DFT results

When LaO2 (C2/m) is calculated with DFT (PBEsol), the lowest zone-centre optic mode frequency (negative when imaginary) is 102.8 cm-1, the κl,avg (300 K) is 8.749 W m-1 K-1 and the isotopically pure lattice thermal conductivity κ_pure at 300 K, averaged over x, y and z is 8.752 W m-1 K-1.
When tetragonal ordered TaNi2Al1.5Ga1.5 (I4/mmm, No. 139) is calculated with MACE-MPA-0 (machine-learned potential), the atomic volume is 13.6 Å³ per atom.
When tetragonal Si3GeSn2 (I-4m2, No. 119) (+3% isotropic strain within the (001) plane) is calculated with hybrid DFT (HSE06), the theoretical band gap Eg is 0.39 eV.
When monoclinic K3AlGa2Sb3H3 (Cm, No. 8) is calculated with DFT (PBEsol) (remark: doubtful), the static dielectric constant is 11.3.
When monoclinic ordered LiGaSe0.5Te1.5 (C2, No. 5) is calculated with PBE0+SOC, the atomic volume is 28.2 Å³ per atom.
When Ba3HfZrTiO9 (P3m1) (+1% biaxial strain in the (0001) plane) is calculated with DFT (PBEsol), the theoretical minimum direct energy gap is 2.655 eV.
We ran DFT (r2SCAN) on hexagonal W5VN6 (P-6m2, No. 187) and found that its theoretical band gap Eg is 0.00 eV.
When Pd2Cu3In3 (P-62m) (on the lattice of Pd2Au3In3) is calculated with DFT (r2SCAN), the mean distance to the closest neighbouring atom is 2.711 Å and the average distance from the Cu site to its 12 nearest neighbors is 2.997 Å.
We ran HISS on tetragonal La3RuZn2 (P4/mmm, No. 123) and found that its atomic volume is 25.7 Å³ per atom.
When Sn2BiSbSe5 (R3m) is calculated with rVV10, the DOS within ~0.2 eV of EF is 0.100 states/eV per atom, the VRH shear modulus G is 12.10 GPa, the Hill-averaged Young's modulus is 32.49 GPa, the C11 is 62.62 GPa, the C12 is 29.65 GPa and the C13 is 23.70 GPa.
We ran DFT (r2SCAN) on tetragonal ZnAl3 (I4/mmm, No. 139) and found that its atomic volume is 15.7 Å³ per atom.
We ran MACE-MPA-0 (machine-learned potential) on MoSi3C4 (P3m1) and found that its VRH shear modulus G is 116.6 GPa, its Hill-averaged Young's modulus is 290.4 GPa, its C11 is 360.6 GPa, its C12 is 99.86 GPa, its C13 is 100.1 GPa and its C33 is 388.4 GPa.